First-principles data

HSE run on C10H12AgAsF6N4 (C2/c) finished: calculated bandgap energy = 4.01 eV
r²SCAN run on CePdGa3 (Cmcm) finished: main component Vzz of the EFG tensor at Pd = 5.03 ×10²¹ V/m², palladium electric field gradient (EFG) asymmetry parameter = 0.20, absolute value of the nuclear quadrupole coupling constant of palladium = 80.2 MHz, maximum palladium nuclear quadrupole resonance (NQR) frequency = 23.9 MHz
r2SCAN+rVV10 run on Rb2SnS3 (C2/m) finished: volume per atom = 32.3 Å^3/atom
r²SCAN run on Sc2NiAu (P4/mmm) finished: main component Vzz of the EFG tensor at Sc = 0.15 ×10²¹ V/m², scandium electric field gradient (EFG) asymmetry parameter = 0.00, absolute value of the nuclear quadrupole coupling constant of scandium = 0.820 MHz, maximum scandium nuclear quadrupole resonance (NQR) frequency = 0.176 MHz, main component Vzz of the EFG tensor at Ni = 0.62 ×10²¹ V/m², nickel electric field gradient (EFG) asymmetry parameter = 0.00
r²SCAN run on Ba2PtGaO6 (R-3m) finished: density of states at the Fermi energy including spin-orbit interaction = 0.34 per eV per atom
r2SCAN shifted to the HSE06 gap run on ZnNiCr4S8 (F-43m) finished: α_dir(589 nm) = 21 per μm, ideal solar conversion efficiency of a 0.5 micron thick PV cell without phonon-assisted absorption = 18.8 %
r²SCAN run on MgHf2TiN4 (Imma) finished: partial DOS of Hf 5d states at EF per eV and Hf atom = 0.30, partial DOS of Ti 3d states at EF per eV and Ti atom = 1.09, partial DOS of N 2p states at EF per eV and N atom = 0.091
r2SCAN+rVV10 run on In3Se4 (C2/m) finished: interband imaginary permittivity ε″ at 3 eV = 7.7, interband imaginary permittivity ε″ at 5 eV = 10